DFT results

As measured, Nb2O5 (phase not stated) at ambient pressure has a density of 4.47 g/cm³ (theoretical (fully dense)).
Task: estimate the HSE06+D3 result for Nb2O5 (niobium oxide) (space group P-1) (at a pressure of 12 GPa).
Answer: lattice constant a 3.783 Å, lattice constant b 4.032 Å, lattice constant c 5.154 Å, density 6.082 g/cm³, mean distance to the nearest neighbour 1.857 Å and shortest distance from O to its first shell of neighbours 1.826 Å

Q: What does GGA-PBEsol give for Cd2PtO4 (cadmium platinum oxide) (space group Cmmm) (remark: doubtful)?
A: The lattice constant a is 6.724 Å.